Computed values

Within PBE0@PBE, InGaAlP3 [#156] is found to have a calculated min. direct gap of 2.459 eV.
Within HSE, a two-dimensional (2D) nanosheet of TiSTe (remark: doubtful) is found to have an electron affinity of 4.7 eV.
Within SevenNet-0+D3(BJ) (machine-learned potential), the (010) facet of gamma-AlH3 (11.0 Å thick) is found to have a surface energy γ of 0.6 J m-2.
Within GGA-PBEsol, the Si_C^0 defect (site 2 of 5) in ordered Sn0.2Si0.8C [#160] (40-atom supercell, elemental reference states) is found to have a formation enthalpy of 4.2 eV.
The (100) surface of LaRh2B2C [I4/mmm] (7.7 Å film) was studied in GGA-PBEsol, where its surface energy γ equals 2.0 J m-2.
Within GGA-PBEsol, the (001) facet of B19 MoIr (14.4 Å thick) is found to have a surface energy γ of 2.8 J m-2.
ordered Cd0.25Hg0.75Te [#215] was studied in revTPSS, where its ΔE_mix vs. F-43m HgTe and F-43m CdTe equals 3.532 meV per atom.
Within PET-OMat-S (machine-learned potential), ordered Cs0.5Li0.5Br0.75Cl0.25 [#99] is found to have an isotropic shear modulus μ (Hill approximation) of 5.55 GPa, a Hill-averaged Young's modulus of 14.74 GPa, a maximum phonon frequency at Γ (simulation cell) of 363.2 1/cm, a ΔE_mix vs. P4/nmm CsLiBr2 and P4/nmm CsLiCl2 of 6.573 meV per atom and a Poisson's ratio from the Hill-averaged bulk and shear moduli of 0.327.
Within DFT-LDA, Pd2Si [#189] is found to have an electronic density of states near the Fermi level (within about 0.4 eV) of 0.214 states/eV per atom.
MgGeAs2 [#122] was studied in SevenNet-0+D3(BJ) (machine-learned potential), where its formation energy from the elements equals -0.2 eV atom⁻¹.
Ti2TaCo9 [P4/mmm] was studied in PET-OMat-S (machine-learned potential), where its B_0 equals 195 GPa.
Within AM05, Al6CoNi2 [#162] is found to have an electronic density of states near the Fermi level (within about 0.4 eV) of 0.578 states/eV per atom.
The (11-20) facet of ordered LiAgCl1.5Br0.5 [#160] (9.5 Å thick) was studied in revPBE+D3(BJ) (remark: doubtful: it includes the strain energy of another functional's geometry), where its surface energy γ equals 0.8 J m-2.
A two-dimensional (2D) nanosheet of WS2 was studied in HSEsol, where its electron affinity equals 3.8 eV.
A sheet of Zn3Si2GeCl18 was studied in GGA-PBE (remark: doubtful: the cell and its end members may not have kept one structure), where its enthalpy of mixing from the two-dimensional end members ZnGeCl6 and ZnSiCl6 of the same structure type equals 0.038 meV per atom.
KSb2 [#12] was studied in PET-OMat-S (machine-learned potential), where its cell volume per atom equals 40 Å³ per atom.
The (110) facet of Ni3In2Bi2 [#12] (7.9 Å thick) was studied in GGA-PBEsol, where its electronic density of states near the Fermi level (within about 0.2 eV) equals 0.601 states/eV per atom.
Within PET-MAD-S 1.6+D3(BJ) (machine-learned potential), the (010) facet of Zn3SSeTe [#8] (4.1 Å thick) is found to have a surface energy γ of 0.5 J m-2.
Within PBE+rVV10L, a film, in (100) orientation, of KMgBi (thickness ≈ 7 Å, indices referred to the ordered cell, Tl substituted for the outermost K) is found to have a calculated min. direct gap of 0.237 eV.
Within r²SCAN, the (11-20) facet of ordered In0.5Al0.5P [#160] (9.9 Å thick) is found to have a surface energy γ of 0.8 J m-2.
Within DFT-LDA, the Se_Mo^0 defect (next to 3 S and 3 Te) in ordered MoSSe0.5Te0.5 [#156] (24-atom supercell, elemental reference states) (remark: doubtful: it includes the strain energy of another functional's geometry) is found to have a formation enthalpy of 4.1 eV.
3C-Ag was studied in r2SCAN+rVV10, where its electronic density of states near the Fermi level (within about 0.4 eV) equals 0.292 states/eV per atom, its unscreened plasma energy averaged over polarisation directions equals 9.384 eV and its direction-averaged ρλ equals 8.422 10⁻¹⁶ Ω m². In the lab, it shows a plasma energy of 9.1 eV (Drude, interband term separate).
Within HSE, BeSnAs2 [#160] is found to have a calculated min. direct gap of 0.710 eV.
Within SCAN, rhombohedral In2O3 is found to have a calculated band-gap energy of 1.7 eV. Experiment gives it a band gap of 3.0 eV (corundum type, approximate).